| formula | space group | case | method | Te p contribution to the monolayer valence band maximum [%] | In s contribution to the monolayer conduction band minimum [%] | In p contribution to the monolayer conduction band minimum [%] | Sc s contribution to the monolayer conduction band minimum [%] | proportion of scandium d states at the conduction-band edge of an isolated monolayer [%] | Te s contribution to the monolayer conduction band minimum [%] |
|---|---|---|---|---|---|---|---|---|---|
| ScInTe$_3$ | Cmc2$_1$ | orbitals: In Sc Te | r2SCAN+rVV10 | 97 | 24 | 5 | 0.00 | 49 | 4 |